Calculated properties

compound	symmetry	functional	density [g/cm³]	energy above competing phases [meV/atom]	cohesive energy [eV/atom]	states at Fermi level [per eV per atom]
ZrHfN	Pmn21, no. 31	DFT-r2SCAN	9.97	4	6.98	0.41